First-principles data

| Crystal | Symmetry | Case | Functional | Remark | Result |
|---|---|---|---|---|---|
| HfZr3N4 | Pmmm | - | PBE | - | density of electronic states g(E) within roughly 0.4 eV on either side of the Fermi level 0.321 states/eV per atom |
| ScCu2N2Cl | P-6m2 | - | r2SCAN | doubtful: the average over energy may be far from the value at the Fermi level itself, and can even change the other way | density of electronic states g(E) within roughly 0.4 eV on either side of the Fermi level 0.773 states/eV per atom |
| HfZr2TaS8 | - | neutral Zr vacancy (site 1 of 2) in a sheet, 24-atom cell | r2SCAN | doubtful | density of electronic states g(E) within roughly 0.4 eV on either side of the Fermi level 0.372 states/eV per atom |
| zinc-blende SnGe | - | neutral fluorine at an interstitial site, 32 atoms/cell | PBE | doubtful | density of electronic states g(E) within roughly 0.4 eV on either side of the Fermi level 0.131 states/eV per atom |
| Te3MoO12 | P4/mmm | - | PBEsol | doubtful | density of electronic states g(E) within roughly 0.4 eV on either side of the Fermi level 0.113 states/eV per atom |
| Fe2W Laves phase | - | - | revPBE | doubtful | density of electronic states g(E) within roughly 0.4 eV on either side of the Fermi level 1.038 states/eV per atom; spin polarisation of the electronic states near the Fermi level 10.21 %; highest spin magnetic moment among all atomic sites 1.316 μ_B |
| ZnAl2 | P-3m1 | aluminum-site cadmium (next to 12 Al), 1-in-16 replacement | LDA | - | density of electronic states g(E) within roughly 0.4 eV on either side of the Fermi level 0.371 states/eV per atom |
| YSc5N6 | P-3m1 | neutral lithium at an interstitial site, 36 atoms/cell | optB86b-vdW | - | density of electronic states g(E) within roughly 0.4 eV on either side of the Fermi level 0.072 states/eV per atom |
| Ti3VSi2Ge2 | Pmmm | ε_biaxial = -1.6%, strain plane (001) in the ordered-cell basis | PBEsol | - | density of electronic states g(E) within roughly 0.4 eV on either side of the Fermi level 0.689 states/eV per atom |
| IrCoCu2Al4 | Cmm2 | copper-site iron, 1-in-8 replacement | r2SCAN | - | density of electronic states g(E) within roughly 0.4 eV on either side of the Fermi level 0.145 states/eV per atom; spin polarisation of the electronic states near the Fermi level -45.39 %; net spin magnetic moment per cell 2.463 μ_B; highest spin magnetic moment among all atomic sites 2.176 μ_B |
| Nb4N5 | I4/m | - | r2SCAN | - | density of electronic states g(E) within roughly 0.4 eV on either side of the Fermi level 0.218 states/eV per atom |
| Be2Li | Fd-3m | neutral lithium antisite on the beryllium site, 48 atoms/cell | PBE | - | density of electronic states g(E) within roughly 0.4 eV on either side of the Fermi level 0.266 states/eV per atom |
| HfZr | P-6m2 | - | r²SCAN+rVV10 | - | density of electronic states g(E) within roughly 0.4 eV on either side of the Fermi level 0.829 states/eV per atom |
| PtPd2NiSi4 | Pm | neutral palladium vacancy (next to 2 Pd, 2 Pt and 6 Si), 32 atoms/cell | RPBE | - | density of electronic states g(E) within roughly 0.4 eV on either side of the Fermi level 0.297 states/eV per atom |
| ZrMoSe4 | P-6m2 | Te substituting for Se (next to 3 Zr), 1 in 16 | optB86b-vdW | doubtful: the average over energy may be far from the value at the Fermi level itself, and can even change the other way | density of electronic states g(E) within roughly 0.4 eV on either side of the Fermi level 0.286 states/eV per atom |
| TaNb2MoAs8 | Cm | arsenic-site aluminum (next to 3 Nb and 2 Ta), dopant: Al, 4.17% | SCAN | - | density of electronic states g(E) within roughly 0.4 eV on either side of the Fermi level 0.257 states/eV per atom |
| B20 AlPt | - | neutral aluminum antisite on the platinum site, 32 atoms/cell | LAK | - | density of electronic states g(E) within roughly 0.4 eV on either side of the Fermi level 0.162 states/eV per atom |
| TaWS3Te | P3m1 | - | rev-vdW-DF2 | - | density of electronic states g(E) within roughly 0.4 eV on either side of the Fermi level 0.445 states/eV per atom |
| TiTaN2 | P-3m1 | neutral titanium antisite on the tantalum site, 36 atoms/cell | AM05 | - | density of electronic states g(E) within roughly 0.4 eV on either side of the Fermi level 0.542 states/eV per atom |
| δ-titanium dihydride | Fm-3m | neutral nitrogen at an interstitial site, 48 atoms/cell | PBE | - | density of electronic states g(E) within roughly 0.4 eV on either side of the Fermi level 0.441 states/eV per atom |
| HfZrCSi | Pmc21 | - | optB88-vdW | - | density of electronic states g(E) within roughly 0.4 eV on either side of the Fermi level 0.294 states/eV per atom |
| Mn6SnBi | P-6m2 | - | PBE | - | density of electronic states g(E) within roughly 0.4 eV on either side of the Fermi level 0.944 states/eV per atom; spin polarisation of the electronic states near the Fermi level 17.87 %; highest spin magnetic moment among all atomic sites 1.772 μ_B |
| Cu3Al4 | C2/m | Ga substituting for Al (next to 5 Al and 7 Cu), 1 in 20 | r2SCAN | - | density of electronic states g(E) within roughly 0.4 eV on either side of the Fermi level 0.322 states/eV per atom |
| Ti3Nb2C2N3 | Imm2 | - | r²SCAN+rVV10 | - | density of electronic states g(E) within roughly 0.4 eV on either side of the Fermi level 0.393 states/eV per atom |
| NiCuAg | Cmcm | - | PBE | doubtful | density of electronic states g(E) within roughly 0.4 eV on either side of the Fermi level 0.749 states/eV per atom |
| Fe4RhCo3 | P4/mmm | neutral Co vacancy (site 3 of 3), 32-atom cell | r2SCAN | - | density of electronic states g(E) within roughly 0.4 eV on either side of the Fermi level 0.425 states/eV per atom; spin polarisation of the electronic states near the Fermi level -36.52 %; net spin magnetic moment per cell 72.67 μ_B; highest spin magnetic moment among all atomic sites 3.180 μ_B |
| Mn5Si3-type Y5Si3 | - | - | AM05 | - | density of electronic states g(E) within roughly 0.4 eV on either side of the Fermi level 0.677 states/eV per atom |
| HgTi3 | Pm-3m | - | PBEsol | - | density of electronic states g(E) within roughly 0.4 eV on either side of the Fermi level 1.295 states/eV per atom |
| ZrTiN2 | R-3m | neutral zirconium vacancy, 28 atoms/cell | optB88-vdW | - | density of electronic states g(E) within roughly 0.4 eV on either side of the Fermi level 0.293 states/eV per atom |
| Co4Cu3Ag | P-6m2 | - | LDA | - | density of electronic states g(E) within roughly 0.4 eV on either side of the Fermi level 1.113 states/eV per atom; spin polarisation of the electronic states near the Fermi level -63.12 %; highest spin magnetic moment among all atomic sites 1.484 μ_B; alloy formation enthalpy from the P-6m2 parent compounds CoAg and CoCu 24.11 meV per atom |
| RuCu2Al6 | P-3m1 | - | PBE | - | density of electronic states g(E) within roughly 0.4 eV on either side of the Fermi level 0.388 states/eV per atom |
| TiNbO4 | I-4m2 | - | PBE | doubtful | density of electronic states g(E) within roughly 0.4 eV on either side of the Fermi level 0.506 states/eV per atom; spin polarisation of the electronic states near the Fermi level 56.24 % |